| Crystal | lab value | Method | Remark | Result |
|---|---|---|---|---|
| tetragonal Fe2B(101)/rhombohedral GeTe(11-20) interface | - | r2SCAN+rVV10 with HSE06 band edges | this method failed a lab check: a barrier's change between two metals on one substrate | φBp -0.02 eV |
| tetragonal CuAl2(101)/cubic Ca3BiN(100) interface | - | r2SCAN+rVV10 with HSE06 band edges | this method failed a lab check: a barrier's change between two metals on one substrate | φBp -0.02 eV |
| a-Al2O3 on top of GaN | the interface of GaN with Al2O3: valence band offset 1.2 eV (GaN's edge is the higher, ALD film, XPS) | r2SCAN with hybrid band edges | a learned potential made the glass; this method missed its lab check | valence-band offset ΔEv (barrier for holes) 1.421 eV |
| a-Nb0.6Si0.4O2.3 on top of GaN | - | r2SCAN with hybrid band edges | a learned potential made the glass; this method missed its lab check | valence-band offset ΔEv (barrier for holes) 1.701 eV |
| fcc Co(110)/rhombohedral GeTe(11-20) interface | - | r2SCAN+rVV10 with HSE06 band edges | this method failed a lab check: a barrier's change between two metals on one substrate | φBp 0.24 eV |
| inverse perovskite Ti3InN(110)/trigonal CaMg2Bi2(0001) interface | - | r2SCAN+rVV10 with HSE06 band edges | this method failed a lab check: a barrier's change between two metals on one substrate | φBp 0.17 eV |
| hexagonal Pd2Ge(11-21)/rhombohedral GeTe(11-20) interface | - | r2SCAN+rVV10 with HSE06 band edges | this method failed a lab check: a barrier's change between two metals on one substrate | φBp -0.12 eV |
| a-Al0.9Y0.1O0.91N0.39 on top of GaN | - | r2SCAN with hybrid band edges | a learned potential made the glass; this method missed its lab check | valence-band offset ΔEv (barrier for holes) 0.323 eV |